r²SCAN predicts that a free-standing 2D crystal of MoNb₂Se₈W has a valence band maximum below the vacuum level of 5.60 eV.